First-principles data

A neutral Mn vacancy in MnO in R-3m (28-atom cell) was studied in DFT-PBE, where its mean radial displacement of the defect's first coordination shell (positive outward) equals 0.262 Å and its largest displacement of a host atom equals 0.281 Å.
Within DFT-PBEsol, a neutral Hf vacancy in HfZrGeSiO8 in I-4 (48-atom cell) is found to have a mean radial displacement of the defect's first coordination shell (positive outward) of 0.157 Å and a largest displacement of a host atom of 0.263 Å.
Within DFT (r2SCAN), v(B)^0 in dolomite-type BaB2TiO6 (supercell size: 30 atoms) is found to have a mean radial displacement of the defect's first coordination shell (positive outward) of 0.238 Å and a largest displacement of a host atom of 0.277 Å.
Within PBE+D3(BJ), a neutral vanadium-on-W antisite defect in VWS4 in No. 38 (biaxial ε∥ = -3% on (10-10), 24 atoms/cell) is found to have a mean radial displacement of the defect's first coordination shell (positive outward) of -0.054 Å and a largest displacement of a host atom of 0.054 Å.
Within DFT-PBEsol, a neutral P vacancy (site 2 of 4) in Al3GaP4 in Cm (32-atom cell) is found to have a mean radial displacement of the defect's first coordination shell (positive outward) of -0.159 Å and a largest displacement of a host atom of 0.330 Å.
Within DFT-PBE, v(N)^0 (next to 4 Ti and 2 Zr) in ordered Zr0.25Ti0.75N in No. 65 (supercell size: 32 atoms) is found to have a mean radial displacement of the defect's first coordination shell (positive outward) of 0.067 Å and a largest displacement of a host atom of 0.099 Å.
A neutral Al vacancy in zinc-blende AlP in F-43m (32-atom cell) was studied in DFT-PBEsol, where its mean radial displacement of the defect's first coordination shell (positive outward) equals -0.096 Å and its largest displacement of a host atom equals 0.096 Å.
Within DFT (r2SCAN), a neutral As vacancy in GaAlPAs in R3m (28-atom cell) is found to have a mean radial displacement of the defect's first coordination shell (positive outward) of -0.245 Å and a largest displacement of a host atom of 0.314 Å.
Within DFT-PBEsol, v(Y)^0 in InSc2YN4 in No. 10 (supercell size: 32 atoms) is found to have a mean radial displacement of the defect's first coordination shell (positive outward) of 0.109 Å and a largest displacement of a host atom of 0.121 Å.
Within DFT-PBEsol, v(Si)^0 (site 2 of 4) in TaTiSi4 in No. 38 (supercell size: 30 atoms) is found to have a mean radial displacement of the defect's first coordination shell (positive outward) of -0.060 Å and a largest displacement of a host atom of 0.271 Å.
A neutral S vacancy (site 2 of 2) in Cu3TeS3Cl in Cm (under +0.5% of biaxial strain in the (11-20) plane, 32-atom cell) was studied in DFT-PBE, where its mean radial displacement of the defect's first coordination shell (positive outward) equals 0.379 Å and its largest displacement of a host atom equals 0.773 Å.
V(N)^0 (site 4 of 6) in ordered Ga0.5Al0.5N in No. 156 (supercell size: 48 atoms) was studied in DFT-PBEsol, where its mean radial displacement of the defect's first coordination shell (positive outward) equals -0.075 Å and its largest displacement of a host atom equals 0.077 Å.
V(Sc)^0 (site 2 of 2) in GaInSc2O6 in No. 146 (supercell size: 40 atoms) was studied in DFT-PBEsol, where its mean radial displacement of the defect's first coordination shell (positive outward) equals 0.228 Å and its largest displacement of a host atom equals 0.365 Å.
Within DFT-PBE, a neutral Si-on-Ta antisite in Ta2Si in I4/mcm (24-atom cell) is found to have a mean radial displacement of the defect's first coordination shell (positive outward) of -0.012 Å and a largest displacement of a host atom of 0.110 Å.
Within DFT-PBEsol, a neutral Se vacancy (next to 6 Pb) in Pb2SnSe3 in P-3m1 (24-atom cell) is found to have a mean radial displacement of the defect's first coordination shell (positive outward) of -0.093 Å and a largest displacement of a host atom of 0.130 Å.
V(Co)^0 in PdCoTe4 in No. 10 (supercell size: 24 atoms) was studied in DFT (LDA), where its mean radial displacement of the defect's first coordination shell (positive outward) equals 0.151 Å and its largest displacement of a host atom equals 0.296 Å.